When hexagonal RuHfSi (P6̄2m) is calculated with r2SCAN+rVV10, the energy of formation is -0.99 eV/atom.
When tetragonal Co₂LuB₂ (I4/mmm) is calculated with PBEsol, the mean linear thermal expansion at 300 K in the full quasi-harmonic approximation by PBEsol is 5.6 10⁻⁶/K and the share of the other modes' expansion at 300 K that stiffening modes cancel, by PBEsol is 5 %.
When ThLi2N2 (P-3) is measured, the density is 6.95 g/cm³ (X-ray density). When trigonal ThLi₂N₂ (P3̄m1) is calculated with HSE06, the computed least direct gap is 3.44 eV, the density is 7.08 g/cm³ and the energy above competing phases is -116 meV/atom.
When orthorhombic KH₂Cl₃ (Pmmn) is calculated with r2SCAN+rVV10, the energy of formation is -1.19 eV/atom.